According to DFT-r2SCAN, La2LuZr4S10 [Cm] has a density of 5.18 g/cm³, an energy above competing phases of 30 meV/atom, a cohesive energy of 5.90 eV/atom and a states at Fermi level of 0.31 per eV per atom. According to DFT-HSE06, CaLuGaO₄ [Pnma] has a net magnetic moment of 0.0 μB per atom. At the DFT-r2SCAN level, CoNi3Sb4 [Pmma] shows a bulk modulus of 118 GPa. According to DFT-r2SCAN, Ba₂TiGeO₆(211) [Fm-3m] (alternative slab cut) has a surface energy of 1.6 J/m².